Q: What does rev-vdW-DF2 give for the SiH3SiH2 adsorbate on the Si termination of TiSi2(111) (C54 structure) with an existing fluorine adlayer of 15.4 atoms nm⁻² (1.36 nm² cell) (remark: the surface itself rearranges; the layer rearranges into a lower form than its reference; the layer has a lower arrangement that the search missed; may include a further rebuilding of the surface)?
A: The shortest Si_ads–Si_surf distance is 2.33 angstrom, the Si–H bond length in the adsorbate is 1.49 angstrom and the intra-adsorbate Si–Si bond length is 2.35 angstrom.